DFT results

compound, symmetry, system, theory, remark, E_surf [J/m2]
Ta₄Mo₃ intermetallic, #160, "(112̄0) slab, 6.8 Å film", DFT (r2SCAN), -, 2.87
NiNbO4, C2/m, "(001) surface, 12.2 Å film", HSE03, doubtful: it includes the strain energy of another functional's geometry, -0.15